DFT results

crystal & system & method & average distance between the defect Si atom and 3 neighboring O atoms [Å] \\
\hline
sapphire (Al$_2$O$_3$) & Ga$_{\mathrm{Al}}$-Si$_{\mathrm{Al}}$, C1-symmetric defect with net charge +1 & HSE06 at r²SCAN's lattice & 1.761 \\